Calculated properties

Task: estimate the DFT (r2SCAN) result for H interstitial adjacent to the As-terminated GaAs(001)/Al$_{2}$O$_{3}$ interface (2.4 Å into the GaAs from interface 2, the lower As-terminated (001) face of GaAs against Al2O3, bonded to 1 As at charge +1, bonded to 1 Ga at charge -1, Fermi level at the VBM of GaAs, against H2 molecules) (remark: one site in one model; not checked against measurements).
Answer: formation energy of the defect with charge q = 0 1.82 eV

Task: estimate the PBE0-D3(BJ)/SMD//B3LYP-D4 result for water-induced Ti–O bond scission in aqueous Ti(OH)F$_{2}$-OTi(OH)$_{3}$ (a molecular model of TiO$_{2}$) (3 further explicit waters, in pure water, hydrolysis) (remark: this method missed its lab check; the change with temperature is unreliable; the metal has fewer neighbors than in many solids, so may react far more easily than its film; the metal may hold too few waters; ωB97M-V's barriers on metals are below measured ones; forms with a further bridge, which can be much lower, were left out).
Answer: lg(k/s⁻¹) per bond from Eyring theory in pure H2O at 80 °C 7.5 and lg(k/s⁻¹) per bond from Eyring theory in pure H2O at 160 °C 6.7

Task: estimate the hybrid DFT (HSE06) result for vanadium (V, which isn't a vacancy) on Si's site in 3C-SiC [F-43m] (3C polytype, charge 0, spin 1/2, about D2d symmetry, nucleus: C with 4 Si at 1.88 to 1.89 Å, 4.76 Å from the atom with the most spin, mean of 8 alike).
Answer: ¹³C hyperfine tensor eigenvalue with the smallest absolute value 0.84 MHz, intermediate-magnitude principal value of the ¹³C hyperfine tensor 0.90 MHz, largest-magnitude principal value of the ¹³C hyperfine tensor 1.31 MHz and core spin-polarisation contribution to the ¹³C Fermi contact term 0.07 MHz

Task: estimate the hybrid DFT (HSE06) result for a C atom occupying a B lattice site (CB) in Al$_{7}$BN$_{8}$ [Cm] (an ordered alloy, with the pure elements as reservoirs) (remark: not checked against measurements).
Answer: E$_{f}$(q = -2, E$_{F}$ = E$_{VBM}$) 12.81 eV

Task: estimate the HSE06 ΔSCF on r2SCAN geometries result for a N interstitial defect paired with a Ta atom occupying a Hf lattice site ($\mathrm{N_{i}}$–$\mathrm{Ta_{Hf}}$) in monoclinic hafnium dioxide [P2$_{1}$/c] (charge 0, on the O site with 3 Hf at 2.04 to 2.14 Å, atom: O with 1 N at 1.49 Å, 1 Ta at 2.02 Å and 2 Hf at 2.18 to 2.67 Å, part of the defect) (remark: such values missed their lab check).
Answer: O 1s core-level shift with respect to the site-averaged pristine bulk value 1.39 eV

Task: estimate the PBEsol on HSE06 geometries result for a H interstitial defect paired with a S atom occupying an As lattice site ($\mathrm{H_{i}}$–$\mathrm{S_{As}}$) in gallium monoarsenide (charge +1, spin 1/2, about C3v symmetry, nucleus: As with 4 Ga at 2.44 to 2.45 Å, 8.52 Å from the atom with the most spin, mean of 3 alike) (remark: this charge is never the stable one).
Answer: N↑ − N↓ in the atom's Voronoi cell 0.016 electrons

Q: What does hybrid DFT (HSE06) give for Sr on Zr's site next to Ta on Zr's site in monoclinic ZrO2 [P21/c] (charge -2, spin 1/2, about C1 symmetry, nucleus: O with 3 Zr at 2.07 to 2.36 Å and 1 Ta at 2.27 Å, 2.27 Å from the atom with the most spin)?
A: The ¹⁷O Fermi contact term is -0.21 MHz, the ¹⁷O dipolar hyperfine coupling T (A∥ = a$_{iso}$ + 2T) is -3.39 MHz, the N↑ − N↓ in the atom's Voronoi cell is 0.036 electrons and the PAW-sphere p spin population of the atom is 0.005 electrons.

Q: What does DFT (r2SCAN) give for the 24 Zn atoms in amorphous Ga-Zn oxide (Ga:Zn = 2:1) (defect-free, quenched sample 4) (remark: not checked against measurements; a learned potential made the glass)?
A: The mean initial-state Zn 1s BE shift of the 23 atoms with 4 O nearest neighbors (vs. the overall Zn mean) is -0.01 eV.

Task: estimate the LAK on r2SCAN geometries result for MgZnO$_{2}$(Pmc21):In_Zn 6.25%, 1.3×10²¹ cm⁻³ (ordered alloy, periodic array of neutral dopants, at the undoped r2SCAN lattice, no spin-orbit coupling) (remark: the same calculation in HSE06 missed its lab check).
Answer: E$_{F}$ relative to the VB edge 3.662 eV, optical band gap widening 0.820 eV, optical (conductivity) effective mass of electrons 0.519 mₑ and intraband plasma frequency 1.88 eV

Task: estimate the DFT (r2SCAN) result for the recoil ejection of Si from the surface of Si(100)-(2×1), with one OH and one H on each dimer, and every OH on the same side of the row (kick along the outward normal to the Si atom, which has 4 Si-Si bonds to the surface and lies 3.26 Å below the highest atom, 1.18 nm² cell at 0 K) (remark: this method missed its lab check on differences between elements' cohesive energies).
Answer: unrelaxed binding energy of Si (cost of removal as a neutral atom, all atoms fixed) 9.02 eV

Task: estimate the r2SCAN on r2SCAN+rVV10 geometries result for a C atom (in C7H20NSi, which has no bond to the surface; bonded to 2 H, N and C; one of 2 alike) of reacted SiMe3(NEt2) (turned into C7H20NSi (with H from the slab, with no bond to the surface)) on hydroxylated anatase TiO$_{2}$(001) surface (4.7 terminal OH/nm²) (coverage 0.78 per nm²) (remark: the real surface's full reconstruction is left out; other products may be lower).
Answer: Bader charge on C in the ground state 0.28 e, Bader charge on C in the core-hole state, including the charge of the hole -0.79 e, Bader electrons gained by the adsorbate upon core-hole creation (overestimates the charge transfer) 0.08 and spread of initial-state C 1s binding-energy shifts over like sites (maximum minus minimum) 0.12 eV

Task: estimate the rev-vdW-DF2 result for an ordered monolayer of the carboxylic acid C7HF5O2 (R-COOH → RCOO* + ½ H2, R = pentafluorophenyl) on bare Ta(110) (4.35 molecules per nm², 2 per cell) (remark: a carboxylate has bent over, and binds through its carbon too).
Answer: average number of bonds formed with the substrate 7 per molecule, average O–Ta bond length (molecule–surface) 2.17 Å and average C–Ta bond length (molecule–surface) 2.52 Å

Task: estimate the DFT (r2SCAN) result for an O atom (bonded to 2 In and 2 Zn; to 1 In and 2 Zn without the defect; 2.60 Å from the defect) at an O vacancy holding two H (charge 0; as two H on metals; the missing O was bonded to 2 In and 2 Zn; nearest metals In at 2.1 Å, Zn at 2.2 Å, Zn at 2.4 Å, In at 2.8 Å and Zn at 3.0 Å) in amorphous In-Zn-O with In:Zn = 1:2 (remark: not checked against measurements; a learned potential made the glass; includes a lasting rearrangement of the glass; with the core hole its sign may differ).
Answer: ΔE$_{B}$(O 1s, initial state) with respect to the pristine-film O average 0.07 eV and change in the atom's initial-state O 1s binding energy on introducing the defect 0.09 eV

Task: estimate the PBEsol on HSE06 geometries result for an Os atom occupying an In lattice site (OsIn) in bixbyite indium sesquioxide (charge +2, spin 3/2, on the In site with 6 O at a mean 2.18 Å, about S6 symmetry, nucleus: O with 4 In at 2.11 to 2.25 Å, 4.01 Å from the atom with the most spin, mean of 6 alike).
Answer: ¹⁷O Fermi contact term -0.69 MHz, ¹⁷O dipolar hyperfine coupling T (A∥ = a$_{iso}$ + 2T) -0.31 MHz, nuclear quadrupole coupling constant of ¹⁷O 1.66 MHz and N↑ − N↓ in the atom's Voronoi cell 0.005 electrons

Task: estimate the r2SCAN+rVV10 result for an unsupported (100) nanosheet comprising 8 cationic layers of t-Hf$_{0.5}$Zr$_{0.5}$O$_{2}$ (P42/nmc) (indexed on a 3.6 × 3.6 × 5.2 Å cell, Hf and Zr in alternate planes, with 3 HCl taken up on each face per 37 Å² cell) (remark: not checked against measurements).
Answer: mean cation–anion bond length in cation layer 1 (numbered from the surface, average of the two faces) 2.202 Å, mean cation–anion bond length in cation layer 2 (numbered from the surface, average of the two faces) 2.177 Å, mean cation–anion bond length in cation layer 3 (numbered from the surface, average of the two faces) 2.157 Å and mean cation–anion bond length in cation layer 4 (numbered from the surface, average of the two faces) 2.155 Å

Q: What does rev-vdW-DF2 on r2SCAN+rVV10 geometries give for one NH3 molecule in SiN:H (Si-rich, amorphous, H content 13 at.%, model Si$_{52}$N$_{56}$H$_{16}$) (at one cell's bottleneck, in a ring of 10 Si and 6 N atoms, centred 1.33 Å from the nearest atom of the undisturbed glass, closest contact H to H 1.65 Å) (remark: not checked against measurements; the glass is a bond-switching model; for the intact gas, which may also react with the glass; a lower path may be missing)?
A: The E$_{a}$ for permeation (highest transition state on the easiest route through the glass vs. the free gas) is 1.90 eV and the migration barrier from the lowest-energy site to the highest saddle point on the most favorable path through the glass is 2.31 eV.